{"compound": "LuPtSi", "space_group": "Pnma, no. 62", "system": "relaxed using the r2SCAN functional, b the shortest axis and c the longest", "method": "GGA-PBEsol", "ballistic conductance per area (across the (111) plane) [×10¹⁵ S/m²]": 0.517}
{"compound": "amorphous InGaZnO_x (In/Ga/Zn molar ratio 1/2/1)", "system": "Ga atom (bonded to 4 O; 3.42 Å from the defect) at an O vacancy holding two H (charge 0; as two H on metals; the missing O was bonded to 1 Ga and 3 Zn; nearest metals Zn at 1.7 Å, Zn at 1.9 Å, Zn at 1.9 Å, Ga at 2.4 Å and In at 3.5 Å)", "method": "LAK on r2SCAN geometries", "remark": "such values missed their lab check; a learned potential made the glass; includes a lasting rearrangement of the glass", "quadrupole coupling C_Q of ⁷¹Ga [MHz]": 13.3}
{"compound": "TiF on N/Ti-terminated TiN(100)", "method": "optB88-vdW//rev-vdW-DF2", "remark": "the same calculation in rev-vdW-DF2 missed its lab check", "formation energy (against Ti(s), HF(g) and H2(g)) [eV]": -0.73}
{"compound": "amorphous In-Ga-Zn oxide (In:Ga:Zn = 5:1:3)", "system": "O atom (bonded to 2 In and 1 Ga; 3.47 Å from the defect) at an O vacancy (charge +2; the missing O was bonded to 2 In and 2 Zn; nearest metals In at 2.4 Å, Zn at 2.5 Å, Zn at 2.5 Å, In at 2.7 Å and Zn at 3.0 Å)", "method": "r²SCAN", "remark": "not checked against measurements; a learned potential made the glass; without the cell's charged background, about 0.2 eV higher per unit of positive charge; with the core hole its sign may differ", "initial-state O 1s binding-energy shift (relative to its element's mean in the defect-free film) [eV]": 0.07, "initial-state O 1s binding-energy shift (relative to the same atom without the defect) [eV]": -0.10}
{"compound": "gas-phase reaction C2H6 → C2H5 + H", "method": "r2SCAN-D4//PBE0-D3(BJ)", "remark": "not checked against measurements", "reaction enthalpy at 298 K [kJ/mol]": 399.5}
{"compound": "amorphous oxide of In and Ga in the atomic ratio 1:1", "system": "O atom (bonded to 3 Ga; 2.50 Å from the defect) at an O vacancy holding two H (charge 0; as two H on metals; the missing O was bonded to 1 In and 2 Ga; nearest metals Ga at 1.8 Å, In at 2.1 Å, Ga at 2.9 Å, Ga at 3.0 Å and Ga at 3.3 Å)", "method": "r²SCAN", "remark": "such values missed their lab check; a learned potential made the glass; includes a lasting rearrangement of the glass", "quadrupole coupling C_Q of ¹⁷O [MHz]": 4.70, "field-gradient asymmetry η": 0.46}
{"compound": "interstitial Li in a-SiCN:H with 39 at.% H", "system": "EF at midgap", "method": "r2SCAN+rVV10 on r2SCAN geometries", "remark": "not checked against measurements; the glass is a bond-switching model", "most stable charge state [e]": 1}
{"compound": "gaseous BH3(thf)", "system": "name: trihydrido(tetrahydrofuran)boron", "method": "ωB97X-D3(BJ)", "B-H distance (center to ligand) [Å]": 1.212, "B-O distance [Å]": 1.631, "smallest H-B-H angle [degrees]": 114, "largest H-B-H angle [degrees]": 115, "H-B-O angle [degrees]": 104}